With r2SCAN, we obtain for monoclinic YS₂ (yttrium disulfide) (P2₁/c) a V/N of 20 A^3/atom.